crystal; space group; case; theory; remark; result
In7Te10; R32; Ti substituting for In (site 1 of 3), 1 in 14; DFT-HSE06; doubtful; computed maximum gap around the Fermi energy 1.356 eV
rhombohedral HgGaSbTe; #160; (11-20) slab, 8.9 Å film; N12-SX; -; electron affinity χ 3.6 eV
tetragonal HfPt9Sn2; #123; gold replacing platinum (site 3 of 4), 1 in 36; BEEF-vdW; doubtful: it includes the strain energy of another functional's geometry; energy of substitution 0.6 eV
orthorhombic Ca2MgO3; #71; (001) slab, 4.9 Å film; DFT-HSE06; -; "mean NN distance 2.195 Å; height difference between the highest and lowest nuclei in the film 3.093 Å; shortest interatomic contact 2.152 Å"
monoclinic Bi5SbSe3Te6; #8; freestanding sheet, 2 layers; PET-OMAD-S+D3(BJ) (machine-learned potential); -; energy of cleavage 0.7 J m-2
orthorhombic BaLaAgS3; #63; chlorine replacing sulfur (5-fold site), 1 in 18; DFT-HSE06; doubtful: it includes the strain energy of another functional's geometry; energy of substitution 0.6 eV
tetragonal Co2Ni; #141; (001) slab, 20.7 Å film; DFT-HSE06; doubtful: the run may have ended in a false, metastable or unconverged electronic or spin state; electron work function 4.2 eV
YMoW3Cu3O12; R-3; -; DFT-r2SCAN; -; formation energy -1.9 eV per atom